Calculated properties

According to r²SCAN+rVV10 shifted to the HSE06 gap, AgPa2Rb2Se6 [C2/m, #12] has a refractive index at long wavelengths of 2.56, an electronic permittivity of 6.56, a refractive index at 589 nm of 2.59, a birefringence at long wavelengths of 0.660, a birefringence at 589 nm of 0.503 and an onset of direct absorption at 1 per μm of 1.11 eV.
At the r²SCAN+U shifted to the HSE06 gap level, Cr2Mg3O8 [C2221, #20] shows a refractive index at long wavelengths of 2.23, an electronic permittivity of 4.98, a refractive index at 589 nm of 3.51, a birefringence at long wavelengths of 0.032, a birefringence at 589 nm of 0.734 and an onset of direct absorption at 1 per μm of 2.13 eV.
According to r²SCAN+rVV10 shifted to the HSE06 gap, C15H11Br2CuN2O [P-1] has a refractive index at long wavelengths of 1.99, an electronic permittivity of 3.96, a refractive index at 589 nm of 2.68, a birefringence at long wavelengths of 0.541, a birefringence at 589 nm of 2.089 and an onset of direct absorption at 1 per μm of 1.50 eV.
At the r²SCAN+U shifted to the HSE06 gap level, BCsFeO11P3 [Pnma, #62] shows a refractive index at long wavelengths of 1.63, an electronic permittivity of 2.65, a refractive index at 589 nm of 1.65, a birefringence at long wavelengths of 0.012, a birefringence at 589 nm of 0.015 and a Abbe number of 35.
At the r²SCAN+rVV10 shifted to the HSE06 gap level, FrHgLuS3 [Cmcm, #63] shows a refractive index at long wavelengths of 2.30, an electronic permittivity of 5.31, a refractive index at 589 nm of 2.43, a birefringence at long wavelengths of 0.197, a birefringence at 589 nm of 0.245 and a Abbe number of 13.
At the r²SCAN+rVV10 shifted to the HSE06 gap level, Tl2Ac2NpS6 [C2/m] shows a refractive index at long wavelengths of 2.34, an electronic permittivity of 5.49, a refractive index at 589 nm of 2.49, a birefringence at long wavelengths of 0.080, a birefringence at 589 nm of 0.102 and an onset of direct absorption at 1 per μm of 2.56 eV.
According to r²SCAN+rVV10 shifted to the HSE06 gap, BiBr6In2Rb [R3, #146] has a refractive index at long wavelengths of 2.11, an electronic permittivity of 4.47, a refractive index at 589 nm of 2.24, a birefringence at long wavelengths of 0.025, a birefringence at 589 nm of 0.028 and a Abbe number of 12.
At the r²SCAN+rVV10 shifted to the HSE06 gap level, CaCl6Cs2Sr [Fm-3m, #225] shows a refractive index at long wavelengths of 1.64, an electronic permittivity of 2.67, a refractive index at 589 nm of 1.65, a Abbe number of 47, an onset of direct absorption at 1 per μm of 6.84 eV and a calculated onset above band gap of 0.22 eV.
According to r²SCAN+rVV10 shifted to the HSE06 gap, Dy2PmSe6Tl3 [C2/m, #12] has a refractive index at long wavelengths of 2.74, an electronic permittivity of 7.52, a refractive index at 589 nm of 3.00, a birefringence at long wavelengths of 0.078, a birefringence at 589 nm of 0.101 and an onset of direct absorption at 1 per μm of 2.77 eV.
According to r²SCAN shifted to the HSE06 gap, Cs4F5K [I4/m, #87] has a refractive index at long wavelengths of 1.50, an electronic permittivity of 2.26, a refractive index at 589 nm of 1.51, a birefringence at long wavelengths of 0.000, a birefringence at 589 nm of 0.000 and a Abbe number of 77.
At the r²SCAN+U+rVV10 shifted to the HSE06 gap level, PbMnIn2I6 [R3] shows a refractive index at long wavelengths of 2.41, an electronic permittivity of 5.78, a refractive index at 589 nm of 2.62, a birefringence at long wavelengths of 0.071, a birefringence at 589 nm of 0.096 and a Abbe number of 7.6.
At the r²SCAN shifted to the HSE06 gap level, stannic oxide [I4/m, #87] shows a refractive index at long wavelengths of 1.80, an electronic permittivity of 3.23, a refractive index at 589 nm of 1.83, a birefringence at long wavelengths of 0.074, a birefringence at 589 nm of 0.074 and a Abbe number of 34. Measurements on SnO2 (cassiterite, P42/mnm) find a size of the birefringence of 0.1 (single crystal, at 589 nm, natural mineral). Measurements on SnO2 (rutile, P42/mnm) find an electronic permittivity of 4. Measurements on SnO2 (tetragonal, P42/mnm) find a refractive index of 1.996 (at 589 nm).